r2SCAN+U predicts that cubic CuNi2O4 (Fd-3m) has a volume of 10 Å³/atom.